methylated amorphous SiO₂ with 2.8 Si-CH₃/nm² and 1.4 OH/nm² (model of SiOCH), reaction [C4H9O3P]H* + MoO2Cl2 → [C4H9O3P]MoO2Cl* + HCl at a full inhibitor layer of butylphosphonic acid (bound by BuPO3H2 + OH* → PC4H10O3* + H2O; 0.7 per nm²), 1.45 nm² surface unit cell, gas-phase pressure of 10 Pa by transition-state theory on r2SCAN+rVV10 (remark: not checked against measurements; from a constrained structure, not a true saddle; one patch of a glass that a learned potential made; the constraint may raise the top; the slab may have a lower form; with estimated vibrations) => lg(r_net / s⁻¹) per site, competing pathways excluded, T = 250 °C 1.7, lg(r_net / s⁻¹) per site, competing pathways excluded, T = 400 °C 1.2, lg(r_net / s⁻¹) per site, competing pathways excluded, T = 550 °C 1.0
amorphous Si₃N₄ surface with 4.3 NH₂ nm⁻² and 4.3 NH nm⁻², reaction N-H* + MoCp2H2 → N-MoH(C5H5)2* + H2 (MoCp2H2 = bis(cyclopentadienyl)dihydridomolybdenum) at a full inhibitor layer of acetylacetone (enol) (bound by Hacac + NH2* → C5H7O2* + NH3; 3.4 per nm²), 1.16 nm² surface unit cell, gas-phase pressure of 10 Pa by transition-state theory on r2SCAN+rVV10 (remark: not checked against measurements; from a constrained structure, not a true saddle; its edge-sharing tetrahedra may be unusually reactive; its electronic state is in doubt; one patch of a glass that a learned potential made; the final products' energy is unknown; the slab has a lower form; with estimated vibrations) => lg(r_net / s⁻¹) per site, competing pathways excluded, T = 150 °C -70.7, lg(r_net / s⁻¹) per site, competing pathways excluded, T = 250 °C -57.5, lg(r_net / s⁻¹) per site, competing pathways excluded, T = 350 °C -48.5
AlN(0001), with NH2 on three in four of the top Al atoms and NH3 on the rest, reaction Mo(cht)(CO)3 → Mo(cht)(CO)2* + CO (Mo(cht)(CO)3 = tricarbonyl(cycloheptatriene)molybdenum), 1.00 nm² cell, gas at 10 Pa by transition-state theory on r2SCAN+rVV10 (remark: this method missed its lab check on sticking probabilities; the polar slab has an unscreened field) => lg(r_net / s⁻¹) per site, competing pathways excluded, T = 150 °C -14.1, lg(r_net / s⁻¹) per site, competing pathways excluded, T = 250 °C -11.6, lg(r_net / s⁻¹) per site, competing pathways excluded, T = 350 °C -9.9, lg(r_net / s⁻¹) per site, competing pathways excluded, T = 450 °C -8.7
bare Ru(0001), reaction Ru(PhEt)(Et-chd) → Ru(PhEt)* + Et-chd* (Ru(PhEt)(Et-chd) = (1-ethyl-1,4-cyclohexadiene)(ethylbenzene)ruthenium) at a full inhibitor layer of ethanol (bound by EtOH → C2H5O* + ½ H2; 5.7 per nm²), less one molecule per cell,, 1.57 nm² cell, gas at 10 Pa by transition-state theory on optB88-vdW//r2SCAN+rVV10 (remark: not checked against measurements; a by-product's leaving isn't counted; from a constrained structure, not a true saddle; the inhibitors move aside, over an unknown barrier; the product can fall back, so it assumes a further step that takes 1 s; the top may be a constrained point on the way into the layer; with estimated vibrations) => lg(r_net / s⁻¹) per site, competing pathways excluded, T = 150 °C -20.5, lg(r_net / s⁻¹) per site, competing pathways excluded, T = 250 °C -19.4, lg(r_net / s⁻¹) per site, competing pathways excluded, T = 350 °C -18.6
clean (100) surface of TiN, reaction Ru(dmbd)(CO)3 → Ru(dmbd)(CO)2* + CO* (Ru(dmbd)(CO)3 = tricarbonyl(2,3-dimethylbutadiene)ruthenium) at a full inhibitor layer of butylphosphonic acid (bound by BuPO3H2 → PC4H10O3* + ½ H2; 5.6 per nm²), less one molecule per cell,, 1.78 nm² surface unit cell, gas-phase pressure of 10 Pa by transition-state theory on r2SCAN+rVV10 (remark: not checked against measurements; from a constrained structure, not a true saddle; its electronic state is in doubt; the final products' energy is unknown; with estimated vibrations) => lg(r_net / s⁻¹) per site, competing pathways excluded, T = 150 °C -49.8, lg(r_net / s⁻¹) per site, competing pathways excluded, T = 250 °C -40.8, lg(r_net / s⁻¹) per site, competing pathways excluded, T = 350 °C -34.7
amorphous Al₂O₃ surface with an OH density of 7.2 nm⁻², reaction O-H* + GaMe3 → O-GaMe2* + CH4 (GaMe3 = trimethylgallium) at a full inhibitor layer of aniline (bound by aniline + OH* → C6H6N* + H2O; 4.5 per nm²), 1.11 nm² surface unit cell, gas-phase pressure of 10 Pa by transition-state theory on rev-vdW-DF2//r2SCAN+rVV10 (remark: not checked against measurements; one patch of a glass that a learned potential made; the slab has a lower form; with estimated vibrations) => lg(r_net / s⁻¹) per site, competing pathways excluded, T = 150 °C -17.8, lg(r_net / s⁻¹) per site, competing pathways excluded, T = 250 °C -15.1, lg(r_net / s⁻¹) per site, competing pathways excluded, T = 350 °C -13.2
amorphous Ta₂O₅ surface with an OH density of 4.7 nm⁻², reaction SiMe2(NMe2)2 → SiC6H18N2(H)* (in which the surface's O-H bond parts, with what it took from the surface in brackets; SiMe2(NMe2)2 = bis(dimethylamino)dimethylsilane), 1.27 nm² surface unit cell, gas-phase pressure of 10 Pa by transition-state theory on rev-vdW-DF2//r2SCAN+rVV10 (remark: this method missed its lab check on sticking probabilities; no saddle was found; one patch of a glass that a learned potential made; the product can fall back, so it assumes a further step that takes 1 s; the slab has a lower form) => lg(r_net / s⁻¹) per site, competing pathways excluded, T = 150 °C 0.4, lg(r_net / s⁻¹) per site, competing pathways excluded, T = 250 °C -2.5, lg(r_net / s⁻¹) per site, competing pathways excluded, T = 350 °C -4.5, lg(r_net / s⁻¹) per site, competing pathways excluded, T = 450 °C -5.9
bare W(110), reaction C6H9* + H2 → hexyne + H* at a full inhibitor layer of 3-hexyne (bound by hexyne → C6H9* + ½ H2; 3.4 per nm²), 1.48 nm² cell, gas at 10 Pa by transition-state theory on optB88-vdW//r2SCAN+rVV10 (remark: r2SCAN+rVV10 missed its lab check on layers' densities and losses; a barrierless path may exist; a higher saddle may lie on the way; the loss may only thin the layer; the saddle may be that of another motion) => lg(r_net / s⁻¹) per site, competing pathways excluded, T = 150 °C -24.6, lg(r_net / s⁻¹) per site, competing pathways excluded, T = 250 °C -16.5, lg(r_net / s⁻¹) per site, competing pathways excluded, T = 350 °C -12.3, lg(r_net / s⁻¹) per site, competing pathways excluded, T = 450 °C -9.3
bare Cu(111), reaction AlMe2(OiPr) → AlMe(OiPr)* + Me* (AlMe2(OiPr) = isopropoxodimethylaluminium) at a full inhibitor layer of acetic acid (bound by AcOH → C2H3O2* + ½ H2; 6.7 per nm²), less one molecule per cell,, 1.48 nm² cell, gas at 10 Pa by transition-state theory on rev-vdW-DF2//r2SCAN+rVV10 (remark: not checked against measurements; an unconfirmed saddle; the inhibitors move aside, over an unknown barrier; with estimated vibrations) => lg(r_net / s⁻¹) per site, competing pathways excluded, T = 150 °C -2.8, lg(r_net / s⁻¹) per site, competing pathways excluded, T = 250 °C -2.6, lg(r_net / s⁻¹) per site, competing pathways excluded, T = 350 °C -2.4
clean Mo(110) surface, reaction Mo(CO)6 → Mo(CO)5* + CO* at a full inhibitor layer of butanal (bound by butanal → C4H7O* + ½ H2; 5.9 per nm²), less one molecule per cell,, 1.54 nm² surface unit cell, gas-phase pressure of 10 Pa by transition-state theory on optB88-vdW//r2SCAN+rVV10 (remark: not checked against measurements; with estimated vibrations) => lg(r_net / s⁻¹) per site, competing pathways excluded, T = 150 °C -18.6, lg(r_net / s⁻¹) per site, competing pathways excluded, T = 250 °C -15.7, lg(r_net / s⁻¹) per site, competing pathways excluded, T = 350 °C -13.8
hydroxylated monoclinic ZrO₂ (-111) surface with a bridging OH density of 4.5 nm⁻², reaction O-H* + MoO2Cl2 → O-MoO2Cl* + HCl at a full inhibitor layer of butylphosphonic acid (bound by BuPO3H2 + OH* → PC4H10O3* + H2O; 4.5 per nm²), less one molecule per cell,, 1.33 nm² surface unit cell, gas-phase pressure of 10 Pa by transition-state theory on r2SCAN+rVV10 (remark: not checked against measurements; from a constrained structure, not a true saddle; the reference layer relaxed to a lower form; with estimated vibrations) => lg(r_net / s⁻¹) per site, competing pathways excluded, T = 250 °C -4.0, lg(r_net / s⁻¹) per site, competing pathways excluded, T = 400 °C -3.5, lg(r_net / s⁻¹) per site, competing pathways excluded, T = 550 °C -3.1
clean (001) surface of C54-TiSi₂, reaction [C6H6N]* + HfCl4 → Cl* + [C6H6N]HfCl3 at a full inhibitor layer of aniline (bound by aniline → C6H6N* + H*; 4.5 per nm²), 1.57 nm² surface unit cell, gas-phase pressure of 10 Pa by transition-state theory on r2SCAN+rVV10 (remark: not checked against measurements; from a constrained structure, not a true saddle; the slab has a lower form; with estimated vibrations) => lg(r_net / s⁻¹) per site, competing pathways excluded, T = 150 °C -15.0, lg(r_net / s⁻¹) per site, competing pathways excluded, T = 250 °C -12.3, lg(r_net / s⁻¹) per site, competing pathways excluded, T = 350 °C -10.4
Mo native oxide, modeled as a-MoO₃ with 4.1 OH/nm², reaction O-H* + HfCp(NMe2)3 → O-Hf(C5H5)(NMe2)2* + HNMe2 (HfCp(NMe2)3 = (cyclopentadienyl)tris(dimethylamido)hafnium), 1.46 nm² surface unit cell, gas-phase pressure of 10 Pa by transition-state theory on r2SCAN+rVV10 (remark: this method missed its lab check on sticking probabilities; an electron probably moves on adsorption; an upper limit; no saddle was found; one patch of a glass that a learned potential made) => lg(r_net / s⁻¹) per site, competing pathways excluded, T = 150 °C 4.1, lg(r_net / s⁻¹) per site, competing pathways excluded, T = 250 °C 4.1, lg(r_net / s⁻¹) per site, competing pathways excluded, T = 350 °C 4.0, lg(r_net / s⁻¹) per site, competing pathways excluded, T = 450 °C 4.0
hydroxylated monoclinic HfO2(-111), with 2.3 terminal OH and 2.3 bridging OH per nm², reaction Hf(NMe2)4 → Hf(NMe2)3* + NMe2* (with further changes of bonds; Hf(NMe2)4 = tetrakis(dimethylamido)hafnium), 1.31 nm² cell, gas at 10 Pa by transition-state theory on r2SCAN+rVV10 (remark: this method missed its lab check on sticking probabilities; other bonds change too; with estimated vibrations) => lg(r_net / s⁻¹) per site, competing pathways excluded, T = 150 °C 2.9, lg(r_net / s⁻¹) per site, competing pathways excluded, T = 250 °C 4.0, lg(r_net / s⁻¹) per site, competing pathways excluded, T = 350 °C 4.0, lg(r_net / s⁻¹) per site, competing pathways excluded, T = 450 °C 4.0